[HSE06 ΔSCF on r²SCAN geometries] amorphous InGaZnO4 of low density (5.53 g/cm³), O atom (neighbours Ga at 1.89 Å (which has 5 O), Zn at 1.94 Å (4 O), Zn at 1.95 Å (4 O); 2.92 Å from the defect) at interstitial H (charge -1; as H on metal; nearest metals Zn at 1.6 Å, Zn at 1.7 Å, In at 2.3 Å, Ga at 3.3 Å and Zn at 3.5 Å) (remark: not checked against measurements; a learned potential made the glass; usually not the lowest form at this charge; without the cell's charged background, about 0.2 eV higher per unit of positive charge): core-level O 1s binding-energy shift (relative to its element's mean in the defect-free film) = -0.41 eV